First-principles data

| compound | symmetry | case | theory | remark | result |
|---|---|---|---|---|---|
| intermetallic Nb3V4Sn2 | P-3m1, trigonal | - | r2SCAN | The state that began with all its spins parallel has moments of quite other sizes, and lies 115 meV per spin above this order in r2SCAN, which is far less than in the model. So its spins don't follow the model, and none of these values can be relied on | highest magnon speed 99 km s⁻¹ |
| Ca3Ga2Si3O12 garnet | - | at 600 K | r2SCAN | - | phonon frequency at 50% of cumulative κ_lat (grain size 100 nm) 91 cm⁻¹; phonon frequency at 90% of cumulative κ_lat (grain size 100 nm) 262 cm⁻¹ |
| TbAu3Al7 | R-3c | - | r2SCAN | - | electric field gradient Vzz at Au -6.10 ×10²¹ V/m²; asymmetry parameter of the electric field gradient at Au 0.86; magnitude of the Au quadrupole coupling constant 80.6 MHz; highest-frequency Au NQR line 45.0 MHz |
| La6Ir2AsSe3 | C2/m, monoclinic | 193Ir Mössbauer spectrum | r²SCAN+rVV10 | - | quadrupole splitting (QS) at the Ir site 2.28 mm/s; electric field gradient Vzz at Ir 13.2 ×10²¹ V/m²; asymmetry parameter of the electric field gradient at Ir 0.86 |
| intermetallic SrMg9Au2 | I41/amd, tetragonal | - | r2SCAN | - | mean Bader effective charge QB of Mg 0.86 e |
| yttrium manganese silicide (YMn2Si) | R3m, rhombohedral | - | r2SCAN | - | Néel temperature 970 K; magnetic transition temperature (MFA) 1960 K; highest magnon speed 99 km s⁻¹ |
| copper palladium sulfide (CuPdS4) | P-1, triclinic | - | r²SCAN+rVV10 | - | DOS at the Fermi level 0.34 per eV per atom |
| intermetallic Y2Ir3AuGa4 | P-4m2, tetragonal | 197Au Mössbauer spectrum | r2SCAN | - | quadrupole splitting (QS) at the Au site 1.96 mm/s; electric field gradient Vzz at Au 18.5 ×10²¹ V/m²; asymmetry parameter of the electric field gradient at Au 0.00 |
| Os (10-10)/single-layer GeSe contact | - | - | r²SCAN+rVV10 | the sheet didn't stay whole | interlayer spacing at the contact 1.846 Å |
| potassium thulium bismuth sulfide (K3TmBi2S6) | C2/m, monoclinic | - | HSE06 | 4f levels left out | theoretical fundamental gap including spin–orbit effects 2.19 eV; theoretical smallest direct gap including spin–orbit coupling (SOC) 2.21 eV |
| 1L-Bi2Se3/1L-HfNBr | - | - | HSE06 with a spin-orbit shift | - | theoretical band gap of HfNBr 2.972 eV; theoretical band gap of Bi2Se3 0.792 eV |
| francium neptunium fluoride (FrNpF6) | R-3, rhombohedral | - | r²SCAN shifted to the HSE06 gap | - | refractive index in the long-wavelength limit 1.55; high-frequency dielectric constant 2.39; n at 589 nm 1.56; Δn(λ → ∞) 0.017; 589 nm birefringence 0.017; Vd 58 |